We ran HSE06 hybrid DFT on a Be–Li defect pair (Be_{Al}–Li_{Al}) in aluminium nitride (charge -1, spin 1, about C1 symmetry, nucleus: Li with 4 N at 1.91 to 2.30 Å, part of the defect, 2.18 Å from the atom with the most spin) and found that its ⁷Li isotropic hyperfine coupling constant is -1.35 MHz, its ⁷Li dipolar hyperfine coupling T (A∥ = a_iso + 2T) is -1.64 MHz, its ⁷Li quadrupolar coupling constant C_Q is 0.37 MHz, its asymmetry parameter η is 0.63, its spin density integrated over the atom's Voronoi cell is 0.073 electrons and its net p-electron spin within the atom's projector augmented-wave sphere is 0.008 electrons.